Simulation summary

Ga6PN5 (P31m), +1.5% biaxial strain in the (0001) plane, other dimensions held by DFT (PBEsol) -> minimum optical phonon frequency ω_min at the Γ point (imaginary modes negative) 121.1 cm⁻¹